Calculations on a neutral Ga vacancy (site 4 of 7) in Ga7NP2As4 (P1) (28-atom cell, from the pure elements) with r2SCAN+D3(BJ)-ATM yield a formation enthalpy of 3.74 eV.

With HSE06 hybrid DFT, we obtain for a (11-20) film of YHf2N3 (about 10 Å thick (on the ordered crystal's own axes)) a DOS within ~0.2 eV of EF of 0.299 states/eV per atom.

Calculations on Ta₄CoSi (I422, tetragonal) with optB86b-vdW yield a DOS within ~0.4 eV of EF of 0.848 states/eV per atom.

Calculations on a neutral vacancy on the Br sublattice in vacancy-ordered double perovskite K₂OsBr₆ (supercell size: 36 atoms) with r2SCAN meta-GGA yield a spin polarisation of the electronic states near the Fermi level of -85.20 %, a total spin magnetic moment of the cell of 7 μ_B and a largest local spin magnetic moment μ_spin of 1.405 μ_B.

Calculations on VMoRu (1 0 0) (P4/nmm, tetragonal) (thickness t = 6.0 Å) with r2SCAN meta-GGA yield a mean NN distance of 2.412 angstrom, a film thickness measured between the outermost atomic centers of 4.353 angstrom and a minimum nearest-neighbour distance of 2.295 angstrom.

Calculations on Pt incorporated on the Co sublattice (next to 1 Co, 2 Fe, 7 Ni and 2 Pd) in Fe₃Co₃PdNi₉ (Pm, monoclinic) (sublattice concentration 1/6) with GGA-PBEsol yield a DOS within ~0.4 eV of EF of 1.063 states/eV per atom, a spin polarisation of the electronic states near the Fermi level of -53.33 %, a total spin magnetic moment of the cell of 36.76 μ_B and a largest local spin magnetic moment μ_spin of 2.804 μ_B.

Calculations on Co₄PdNi (P6̄m2, hexagonal) with r2SCAN meta-GGA yield an atomic volume of 11.5 Å³/atom.

With BEEF-vdW, we obtain for Cs₄RuO₄ (0 1 0) (C2/m, monoclinic) (thickness t = 13.2 Å) a largest local spin magnetic moment μ_spin of 1.274 μ_B.